Calculated properties

- monoclinic hafnia, manganese dopant on a hafnium site (Mn_Hf), charge -2, spin 5/2, about C1 symmetry, nucleus: O with 2 Hf at 1.96 to 2.05 Å and 1 Mn at 2.09 Å, 2.09 Å from the atom with the most spin: HSE06 isotropic part of the ¹⁷O hyperfine tensor -7.97 MHz, anisotropic ¹⁷O hyperfine coupling constant b (A∥ = a + 2b) -1.25 MHz, quadrupolar coupling constant χ of oxygen-17 0.43 MHz, quadrupolar asymmetry parameter η_Q 0.37, integrated spin magnetization in the atom's Voronoi volume 0.053 electrons, site-projected net spin of s character (PAW sphere) 0.004 electrons
- alpha-quartz silicon dioxide [P3₂21], fluorine-fluorine pair (F_O–F_O), charge -1, spin 1/2, about C1 symmetry, nucleus: F with 1 Si at 1.65 Å, part of the defect, 1.65 Å from the atom with the most spin: DD-PBE0 on HSE06 geometries (remark: this charge is never the stable one) isotropic ¹⁹F hyperfine coupling constant 9.09 MHz, ¹⁹F dipolar hyperfine coupling T (A∥ = A_iso + 2T) 38.7 MHz, integrated spin magnetization in the atom's Voronoi volume 0.032 electrons
- reaction Ru(PhEt)(chd)* → Ru(chd)* + PhEt* on Ru(0001) precovered with 1.3 PhEt per nm², 1.59 nm² cell, PhEt: ethylbenzene, chd: 1,3-cyclohexadiene: RPBE//rev-vdW-DF2 (remark: any barrier to entering the layer is left out; the saddle is mainly another motion than the bond's breaking) TS energy vs. gas-phase reactant 2.72 eV
- InGaZnO₄ in the amorphous state, O atom (bonded to 2 In and 2 Ga at 1.86 to 2.61 Å), pristine structure from quench run 5: HSE06 on r2SCAN geometries (remark: such values missed their lab check; a learned potential made the glass) C_Q (e²qQ/h) of ¹⁷O 4.65 MHz
- gaseous MoHF3, name: trifluorohydridomolybdenum: binary-encounter-Bethe (BEB) theory on Hartree-Fock orbitals with an ωB97M-V threshold (remark: not checked against measurements; Hartree-Fock's electronic state may differ from DFT's) total cross section for ionization by electron impact at 10 eV 0.00396 Å², total cross section for ionization by electron impact at 12 eV 0.157 Å², total cross section for ionization by electron impact at 15 eV 0.457 Å², total cross section for ionization by electron impact at 20 eV 1.34 Å², total cross section for ionization by electron impact at 30 eV 3.60 Å², total cross section for ionization by electron impact at 50 eV 5.85 Å²
- gas-phase reaction GaH2I → GaH + HI: r2SCAN-D4//PBE0-D3(BJ) (remark: not checked against measurements; the saddle lies below the separated products) ΔH‡ (298 K), one step 177.1 kJ mol⁻¹
- wurtzite beryllia [P6₃mc], hydrogen interstitial (Hᵢ), q = -1, n_def = 1 × 10²⁰ cm⁻³, no scattering by free carriers: r2SCAN + T-matrix and Boltzmann transport (remark: this method missed its lab check on dopants that give free carriers; the defect's scattering is probably a little low) average phonon-defect scattering rate at 3 THz due to force-constant changes only 0.67 ns⁻¹, average phonon-defect scattering rate at 4 THz due to force-constant changes only 2.1 ns⁻¹, average phonon-defect scattering rate at 6 THz due to force-constant changes only 11 ns⁻¹, average phonon-defect scattering rate at 8 THz due to force-constant changes only 51 ns⁻¹, average phonon-defect scattering rate at 12 THz due to force-constant changes only 110 ns⁻¹, average phonon-defect scattering rate at 16 THz due to force-constant changes only 120 ns⁻¹
- Co(0001) (clean surface), reaction MoCl5 → MoCl4* + Cl* at a full inhibitor layer of acetic acid (bound by AcOH → C2H3O2* + ½ H2; 6.8 per nm²), 1.47 nm² surface unit cell, gas-phase pressure of 10 Pa: transition-state theory on optB88-vdW//r2SCAN+rVV10 (remark: not checked against measurements; each molecule is taken to wait as the bound ion; from a constrained structure, not a true saddle; the adsorbed precursor is ionized, so this holds only at about one per cell; the inhibitors move aside, over an unknown barrier; with estimated vibrations) Arrhenius activation energy of the surface reaction starting from the adsorbed state at 400 °C 1.83 eV, log10 of the rate constant from the adsorbed state in s⁻¹ at 400 °C -1.6, log10 of the site-normalized forward reaction rate in s⁻¹ at 400 °C, treating the reaction as irreversible -4.0